DFT results

adsorbate-free Ru(0001), surface Ru atom (bonded to 9 Ru, and to O and Ru of the adsorbate; 0.1 Å above the adsorbate-free surface's top heavy atom; one of 2 alike) beside reacted RuO4 (split into O2Ru (on Ru) and 2 × O (on Ru)), areal coverage of 0.99 per square nanometer
functional: r2SCAN ΔSCF on r2SCAN+rVV10 geometries
remark: its lab check passed, but had no case like this; other products may be lower
Ru 3d5/2 core-level binding energy relative to EF (calibrated against one experimental peak): 280.10 eV
Ru 3d5/2 binding energy shift relative to the substrate peak: 0.11 eV
initial-state contribution to the substrate-referenced ruthenium 3d5/2 binding-energy shift: 0.12 eV
final-state term of ΔEB(Ru 3d5/2) relative to the substrate peak: -0.01 eV

clean (110)-oriented RuAl surface, surface Ru atom (bonded to 6 Al and 4 Ru, and to F of the adsorbate; level with the adsorbate-free surface's top heavy atom) beside intact adsorbed TiF4, areal coverage of 1.00 per square nanometer
functional: r2SCAN ΔSCF on r2SCAN+rVV10 geometries
remark: its lab check passed, but had no case like this; its calibration, in a metal, may not carry over
Ru 3d5/2 core-level binding energy relative to EF (calibrated against one experimental peak): 278.70 eV